Calculated properties

Formula; Symmetry; System; Method; Remark; Theoretical VBM–CBM gap [eV]; experiment
CaScNi2Al4; Amm2; with the lattice vectors of YScNi2Al4; DFT-PBEsol; -; 0.00; -
W2PtRu; Amm2; -; DFT (LDA); -; 0.00; -
VTiRh6; P4/mmm; -; DFT-HSE06; -; 0.00; -
Sc2O3; R-3c; -; DFT-PBEsol; -; 4.20; Sc2O3 (cubic, Ia-3): band gap 6.0 eV
Rb2NaAgTiSe4; C222; P = 8 GPa; rMS-RPBEl; -; 1.34; -
TiAuNiAl; F-43m; -; DFT-HSE06; -; 0.00; -
KLa2NbO6; C2/m; under biaxial strain of +1.5% in the (010) plane; DFT (LDA); -; 3.68; -
CoPt8; I4/mmm; under biaxial strain of -0.75% in the (001) plane; HSE03; -; 0.00; -
AlZn; I41/amd; -; DFT-HSE06; -; 0.00; -
Ag2HgSnS2Se2; Fmm2; +2.4% biaxial strain in (001), no Poisson relaxation; PBEsol0; -; 1.06; -
K2MnCl4Br2; I4/mmm; -; DFT-r2SCAN; -; 0.75; -
Zr5TiO3; P31m; -; DFT-PBEsol; -; 0.00; -
RbTlGeCl5Br; Imm2; -; DFT-HSE06; -; 3.00; -
H5NI2; Imm2; -; GLLB-SC; -; 5.92; -
TiZrPtS6; P3m1; -; DFT (LDA); doubtful: the gap is so narrow that the bands may be crossed or inverted; 0.11; -
YRhH6; R-3m; with the lattice vectors of LaRhH6; DFT-HSE06; -; 2.21; -
CrB-type VB; Cmcm; -; DFT-HSE06; -; 0.00; band gap 0 eV (metallic, no gap)
Zr3NbGa2C2; P3m1; -; HSEsol; -; 0.00; -
cubic AlAs; -; -; DFT-HSE06; -; 2.09; band gap 2.2 eV (298 K)
ScIn2AlN4; Amm2; -; DFT-PBEsol; -; 1.28; -
Na3AuO; Pm-3m; +3% biaxial strain in the (001) plane, other dimensions held; DFT (LDA); -; 0.97; -
BaSr2HfSn2O9; P3m1; -; DFT-HSE06; -; 4.70; -
Mg2Ga3AlO8; R3m; -2.25% biaxial strain in (0001), no Poisson relaxation; DFT-HSE06; -; 5.34; -
Mg2CdHgTe4; P3m1; under biaxial strain of +1% in the (0001) plane; DFT-HSE06; -; 1.29; -